Calculated properties

octafluorocyclobutane adsorbed on β-Si3N4(0001) with 6.0 NH2 and 6.0 NH per nm², coverage 0.67 per nm², intact by r2SCAN+rVV10 -> closest-contact distance between adsorbate F and surface H atoms not bonded to each other 2.31 angstrom
F2 on α-cristobalite SiO2(101) with 2.4 trimethylsiloxy and 2.4 OH groups per nm², coverage 0.61 per nm², intact by r2SCAN+rVV10 (remark: one of several forms of this termination; at best metastable, as a reacted form is lower in r2SCAN+rVV10) -> closest-contact distance between adsorbate F and surface H atoms not bonded to each other 2.21 angstrom, largest Δr(F–F) upon adsorption 0.034 angstrom